Calculated properties

HSE06 ΔSCF on r2SCAN geometries predicts that a complex of a S atom occupying an As lattice site and a Cu atom occupying a Ga lattice site in zinc-blende gallium monoarsenide (F-43m) (charge -1, atom: Cu with 1 S at 2.35 Å and 3 As at 2.37 Å, part of the defect) (remark: such values missed their lab check, which had only other elements; one k-point can split like atoms by about 0.3 eV) has a ΔEB(Cu 2p) relative to Cu_Ga (q = -2) of 0.29 eV.